According to DFT (PBEsol), randomly placed P atoms on Al sites in RuAl (Pm-3m) (2.8 per 100 lattice sites, or 6% of the Al sites) has a smallest nearest-neighbour separation between phosphorus atoms of 3.16 Å, a closest P···Al contact of 2.93 Å, a closest P···Ru contact of 2.41 Å, a smallest nearest-neighbour separation between aluminum atoms of 2.83 Å, a closest Al···Ru contact of 2.50 Å and a smallest nearest-neighbour separation between ruthenium atoms of 2.75 Å.
At the r2SCAN on r2SCAN+rVV10 geometries level, a C atom (in CH3N; bonded to 3 H and N) of the adsorbed product of the step NMe2* → NMe* + CH3* (earlier: NMe2 is adsorbed alone) on bare Rh(111) (coverage 1.01 per nm²) (remark: the product may have lower forms) shows a ground-state Bader charge of C of 0.29 e, a Bader charge on C in the core-hole state, including the charge of the hole of -0.75 e and an increase in the adsorbate's Bader electron population with the core hole (an overestimate of the charge transfer) of 0.62.
According to harmonic transition-state theory on RPBE//rev-vdW-DF2, the reaction H2* → 2 H* on Si-terminated CoSi2(111) precovered with 10.8 H per nm² (1.12 nm² cell) has a base-10 logarithm of the forward reaction rate constant in s⁻¹ at 200 °C of -0.7, a base-10 logarithm of the forward reaction rate constant in s⁻¹ at 300 °C of 1.1, a base-10 logarithm of the forward reaction rate constant in s⁻¹ at 400 °C of 2.4, a log10 kb (s⁻¹ per site, unit coverages) at 300 °C of 1.2 and a log10 γ (reaction probability per gas-phase collision with the surface, no blocking by the layer, 300 °C) of -11.3.
At the level of a mean-field microkinetic model on r2SCAN+rVV10//rev-vdW-DF2 (worse than guessing on published processes), thermal ALD of NiAl on Al-terminated NiAl(100) from Ni(tmeda)Cl2, then AlH3(N(CH3)3) (doses: 10 Pa for 2 s then 100 Pa for 10 s, with 5 s purges, tmeda: tetramethylethylenediamine) (remark: this model missed its lab check; growth from the precursor alone may be false; the precursor already loosens a ligand as it lands; the model has no sink for the precursor's carbon, so any that stays limits growth; the precursor may be bound too weakly, as this method favours another spin; saturation is unsure, as dense layers rebuild the surface; the cycles deposit an excess of the co-reactant's metal, off the film's composition, with solid AlN favoured; the co-reactant alone keeps depositing its own metal) shows a net Al deposition per ALD cycle at 200 °C of 1400 atoms/nm² and a net Ni deposition per ALD cycle at 200 °C of 1.6 atoms/nm².
According to r2SCAN ΔSCF on r2SCAN+rVV10 geometries, a C atom (bonded to O and Co, and to 2 Si and Ti of the surface; one of 4 alike) of intact adsorbed dicobalt hexacarbonyl tert-butylacetylene on bare C54-TiSi2(001) (coverage 0.64 per nm²) (remark: not checked against measurements; the thin slab distorts; the surface is metastable, as it has a lower form; partly dissociated, with a bond stretched by over 18%) has a core-level C 1s binding-energy shift (relative to C bonded to O and Co in gaseous CCTBA, a mean over 6 such atoms, after adding the adsorbate-free surface's work function) of -4.95 eV, an initial-state part of the C 1s shift (relative to C bonded to O and Co in gaseous CCTBA, a mean over 6 such atoms, after adding the adsorbate-free surface's work function) of -1.53 eV and a final-state (screening) part of the C 1s shift (relative to C bonded to O and Co in gaseous CCTBA, a mean over 6 such atoms, after adding the adsorbate-free surface's work function) of -3.42 eV.
According to DFT (r2SCAN), brittle cleavage parallel to the (101) crystallographic plane of ZrO2 (zirconium dioxide) (P42/nmc, tetragonal) (tetragonal structure, cut between atomic planes 1.17 Å apart, with O outermost on both sides) has a bonds cut per unit area of the cleavage plane of 17.5 per nm² and a longitudinal elastic constant normal to the plane of 255 GPa.
According to r2SCAN on HSE06 geometries, Mo replacing In next to Si replacing In in c-indium(III) oxide (charge +2, spin 1, on the In site with 6 O at a mean 2.19 Å and the In site with 6 O at a mean 2.19 Å, about C1 symmetry, nucleus: In with 6 O at 2.13 to 2.29 Å, 3.34 Å from the atom with the most spin) (remark: the isotropic part lacks core polarization) has an isotropic part of the ¹¹⁵In hyperfine interaction of 164 MHz and an axial hyperfine parameter b for indium-115 (with A∥ = a + 2b) of 2.30 MHz.
According to PBE0-D3(BJ)/SMD//B3LYP-D4, aqueous-phase scission of the silicon–oxygen bond in Si(OH)2F-OSiH3 (a molecular model for SiO2) by the F⁻ ion (4 further explicit waters, etchant at 1 mol/L, associative path) (remark: this method missed its lab check) has an effective activation Gibbs energy at 25 °C (maximum rise above the lowest preceding minimum, reactants included) of 64.8 kJ/mol and a decadic logarithm of the Eyring–Polanyi rate per bond in s⁻¹ at 25 °C with etchant at 1 mol dm⁻³ of 1.4.
According to hybrid DFT (HSE06), Ir replacing Ga in CuAu-I ordered In0.5Ga0.5As (P-4m2, tetragonal) (an ordered alloy, in its lowest form at each charge) (remark: not checked against measurements) has a (+/2+) double donor level above the valence band of 0.12 eV, a linear pressure coefficient of ε(+2/+1) − E_VBM of -20 meV/GPa and a pressure coefficient of the (+2/+1) transition level relative to the conduction band, as depth below the CBM of 124 meV/GPa.
At the PBEsol on HSE06 geometries level, O replacing N next to an interstitial H atom in h-boron nitride (at the measured lattice, charge +1, spin 1/2, about Cs symmetry) shows a summed spin population Σρ(B) of 0.14 electrons, a summed spin population Σρ(H) of 0.31 electrons, a summed spin population Σρ(N) of 0.51 electrons and a summed spin population Σρ(O) of 0.04 electrons.
At the HSE06 (relaxed in HSE06) level, the fluorine-on-oxygen substitutional defect in amorphous indium-gallium-zinc oxide (In:Ga:Zn molar ratio of 4:1:1) (at an O site originally bonded to In at 2.05 Å, In at 2.18 Å, In at 2.26 Å, In at 2.46 Å) (remark: a learned potential made the glass; not checked against measurements; one site in one model) shows a Fermi level, counted upwards from the conduction band minimum, at which the ion takes two electrons and parts into a neutral O vacancy and a distant ion (charge +1) of 0.98 eV.
According to PBEsol on HSE06 geometries, Sc replacing Hf next to Ta replacing Hf in ordered Hf0.5Zr0.5O2 (Pc, monoclinic) (polar orthorhombic phase, Hf and Zr in alternate (001) planes, charge -1, spin 1/2, about C1 symmetry) has a summed spin population Σρ(Hf) of 0.03 electrons, a summed spin population Σρ(O) of 0.25 electrons, a summed spin population Σρ(Sc) of 0.00 electrons, a summed spin population Σρ(Ta) of 0.54 electrons and a summed spin population Σρ(Zr) of 0.17 electrons.
According to DFT (r2SCAN), phosphorus-doped SnO2 (P42/mnm) with [P_Sn] = 5.7×10²⁰ cm⁻³ (2.08% of that sublattice) (periodic array of neutral dopants, at the undoped r2SCAN lattice, no spin-orbit coupling) (remark: not checked against measurements) has an εF − εc for rigid undoped-host bands at matched electron concentration of 0.899 eV and a N(EF) of the undoped host with rigid bands filled to the same electron concentration of 1.2e+21 per eV per cm³.
According to DFT (r2SCAN), Zr at the Cu(111)/α-Al2O3(0001) coincidence interface with Al-terminated α-Al2O3 (most stable site, one solute atom per 0.72 nm², matched at 13:4 surface cells, rotated by 13.9°, Al2O3 strained by -4.2% and -4.2%) (remark: an idealized interface, with no sites tried inside the Al2O3) has a nearest O neighbor distance of the Zr solute of 2.28 Å, a nearest Cu neighbor distance of the Zr solute of 2.85 Å, a nearest Al neighbor distance of the Zr solute of 2.96 Å, a Bader charge of solute Zr of 1.89 e and a Voronoi volume of the Zr solute of 14.3 Å3.
According to HSE06 ΔSCF on r2SCAN+rVV10 geometries, a C atom (in C4H10GaO3; bonded to 2 H, O and C) of the adsorbed product of the step O-GaEt2* + O3 → O-GaEt(CH2CH2-OOOH)* (earlier: GaEt3 binds at O-H and loses Et as C2H6) on hydroxylated α-cristobalite SiO2(101) (single silanols, 4.9 OH/nm²) (coverage 0.61 per nm²) (remark: not checked against measurements; the product may have lower forms) has a C 1s XPS chemical shift vs. C bonded to 3 H and one C in gaseous TEGa of 1.40 eV.
At the hybrid DFT (HSE06) level, Li replacing Al next to S replacing N in wurtzite aluminum nitride (P63mc, hexagonal) (charge +1, spin 1, about Cs symmetry, nucleus: N with 3 Al at 1.89 to 1.93 Å and 1 Li at 2.10 Å, with the most spin, mean of 2 alike) shows a net p-electron spin within the atom's projector augmented-wave sphere of 0.501 electrons.